isolated system of one neutral rhenium atom and one neutral iridium atom, lowest electronic state found, classical scattering by the repulsive part of the potential, Re striking Ir at rest, by laboratory energy by scalar-relativistic r2SCAN (remark: not checked against measurements) => nuclear stopping cross section (at 197 eV) 508 eV Å², nuclear stopping cross section (at 591 eV) 1060 eV Å², nuclear stopping cross section (at 1969 eV) 2160 eV Å², nuclear stopping cross section (at 5906 eV) 3830 eV Å²